Simulation summary

At the DFT (r2SCAN) level, orthorhombic Y6Rh5Au (Cmmm) shows a nearest neighbours (Y–Rh) of 2.94 Å and a nearest neighbours (Y–Au) of 3.01 Å.
According to DFT (r2SCAN), cubic TbPd2Sn (Fm-3m) has a nearest neighbours (Pd–Sn) of 2.93 Å and a nearest neighbours (Tb–Pd) of 2.93 Å.
At the DFT (r2SCAN) level, Pt7Zn12 (Pbam) shows a nearest neighbours (Pt–Zn) of 2.59 Å and a nearest neighbours (Zn–Zn) of 2.59 Å.
According to DFT (r2SCAN), tetragonal Hf2TiInC (P4/mmm) has a nearest neighbours (Ti–C) of 2.12 Å, a nearest neighbours (Hf–C) of 2.26 Å and a nearest neighbours (Hf–In) of 3.10 Å.
At the DFT (r2SCAN) level, monoclinic Np(PO4)F (P21/c) shows a nearest neighbours (P–O) of 1.51 Å, a nearest neighbours (Np–O) of 2.21 Å and a nearest neighbours (Np–F) of 2.24 Å.
According to r²SCAN+rVV10, monoclinic C14H15N3O (P21) has a nearest neighbours (H–N) of 1.02 Å, a nearest neighbours (C–H) of 1.08 Å, a nearest neighbours (C–O) of 1.25 Å, a nearest neighbours (C–N) of 1.33 Å and a nearest neighbours (C–C) of 1.39 Å.
According to DFT (r2SCAN), MnV3S6 (P6322) has a nearest neighbours (V–S) of 2.37 Å and a nearest neighbours (Mn–S) of 2.49 Å.
According to DFT (r2SCAN), orthorhombic Ru2InP (Pmmn) has a nearest neighbours (Ru–P) of 2.28 Å and a nearest neighbours (Ru–In) of 2.85 Å.
According to r²SCAN+U, monoclinic Na2Mn3Cl8 (C2/m) has a nearest neighbours (Mn–Cl) of 2.50 Å and a nearest neighbours (Na–Cl) of 2.78 Å.
At the r²SCAN+rVV10 level, Rb2KPa3S8 (R3m) shows a nearest neighbours (Pa–S) of 2.67 Å, a nearest neighbours (K–S) of 3.06 Å and a nearest neighbours (Rb–S) of 3.14 Å.
According to DFT (r2SCAN), PbP2O7 (P21) has a nearest neighbours (P–O) of 1.51 Å and a nearest neighbours (Pb–O) of 2.13 Å.
According to DFT (r2SCAN), orthorhombic Ba2Zn3 (Cmce) has a nearest neighbours (Zn–Zn) of 2.69 Å and a nearest neighbours (Ba–Zn) of 3.44 Å.